| compound | symmetry | system | functional | remark | theoretical energy band gap [eV] |
|---|---|---|---|---|---|
| Ba5As2OTe | P4/mmm | - | MN12-SX | - | 0.97 |
| Ti3N2O | C2/m | in the Ti3C2O lattice | TM | - | 0.00 |
| SrRbSb | P63/mmc | in the KSrSb lattice | HSE06 | - | 1.10 |
| RbClF6 | R-3m | - | DD-RSH-CAM | - | 7.29 |
| K4WO5 | I4 | +1% biaxial strain in the (110) plane | HSE06 | - | 4.72 |
| GaRu3Ge2 | P-6m2 | - | PBEsol+DMFT | - | 0.00 |
| CrC | Fm-3m | -1% biaxial strain in the (001) plane | r2SCAN | - | 0.00 |
| FeRuSrO6 | P-31m | - | rev-vdW-DF2 | not the ground state | 0.00 |